r2SCAN meta-GGA predicts that Si substituting for Mo at the Σ9 (114)[1-10] symmetric tilt grain boundary in bcc Mo (one Si atom per 0.21 nm² of boundary, pulled along its normal at 0 K with the lateral lattice held, 36-site bicrystal 4.5 Å across at its narrowest with boundaries 14 Å apart) has a mean lateral stress (at the highest normal stress, tension positive) of 14.6 GPa and a shear stress on the boundary plane (at the highest normal stress) of 0.0 GPa.
r2SCAN meta-GGA predicts that the Σ3 (111)[1-10] symmetric tilt grain boundary in fcc Cu (pulled along its normal at 0 K with the lateral lattice held, 12-site bicrystal 2.5 Å across at its narrowest with boundaries 12 Å apart, 450 eV cutoff) has a mean lateral stress (at the highest normal stress, tension positive) of 8.6 GPa and a shear stress on the boundary plane (at the highest normal stress) of 0.0 GPa.
r2SCAN meta-GGA gives the Σ7 (321)[-111] symmetric tilt grain boundary in bcc W (pulled along its normal at 0 K with the lateral lattice held, 60-site bicrystal 5.5 Å across at its narrowest with boundaries 13 Å apart, 450 eV cutoff) a mean lateral stress (at the highest normal stress, tension positive) of 18.9 GPa and a shear stress on the boundary plane (at the highest normal stress) of 0.0 GPa.